Within RPBE, substitutional S on Al sites at the Σ5 (210)[001] STGB in L1₂ Al₃Sc (0.89 solute atoms per nm²) (remark: not checked against measurements) is found to have a segregation energy from the same sort of site in bulk Al3Sc (negative if bound) (most stable site) of -1.21 eV.